Task: estimate the r2SCAN on HSE06 geometries result for a complex of the N vacancy and a B atom occupying a Si lattice site in β-Si₃N₄ (charge -1, spin 1/2, on the N site with 3 Si at a mean 1.73 Å, about Cs symmetry, nucleus: N with 3 Si at 1.71 to 1.80 Å, 1.8 Å from the atom with the most spin, mean of 2 alike) (remark: this charge is never the stable one; in a test radical the isotropic part was over 25% off the all-electron value).
Answer: a_iso(¹⁴N) 24.2 MHz and axial part b of the ¹⁴N hyperfine interaction (A∥ = a_iso + 2b) 1.34 MHz

Task: estimate the PBEsol on HSE06 geometries result for the N vacancy in Al1 N1 (charge +2, spin 1/2, about C3v symmetry, nucleus: N with 4 Al at 1.84 to 1.91 Å, 1.84 Å from the atom with the most spin, mean of 3 alike).
Answer: a_iso(¹⁴N) 4.51 MHz, axial part b of the ¹⁴N hyperfine interaction (A∥ = a_iso + 2b) 1.64 MHz, ¹⁴N nuclear quadrupole coupling constant 0.45 MHz and Voronoi spin population of the atom 0.032 electrons

Q: What does HSE give for a Co atom occupying a Ga lattice site in Ga1 N1 (charge 0, spin 2, about Cs symmetry, nucleus: N with 1 Co at 1.94 Å and 3 Ga at 1.94 to 1.96 Å, 1.94 Å from the atom with the most spin)?
A: The a_iso(¹⁴N) is 6.85 MHz, the axial part b of the ¹⁴N hyperfine interaction (A∥ = a_iso + 2b) is 1.60 MHz, the ¹⁴N nuclear quadrupole coupling constant is -0.42 MHz, the asymmetry parameter η is 0.84, the Voronoi spin population of the atom is 0.196 electrons and the atomic s spin population ρs (PAW sphere) is 0.011 electrons.

Q: What does HSE give for a complex of a C atom occupying a N lattice site and a C atom occupying a N lattice site in sinoite (Si₂N₂O) (charge +1, spin 1/2, about C1 symmetry, nucleus: N with 3 Si at 1.70 to 1.73 Å, 2.91 Å from the atom with the most spin) (remark: this charge is never the stable one)?
A: The a_iso(¹⁴N) is 0.66 MHz, the axial part b of the ¹⁴N hyperfine interaction (A∥ = a_iso + 2b) is 1.20 MHz, the ¹⁴N nuclear quadrupole coupling constant is -1.99 MHz, the asymmetry parameter η is 0.12, the Voronoi spin population of the atom is 0.021 electrons and the atomic s spin population ρs (PAW sphere) is 0.001 electrons.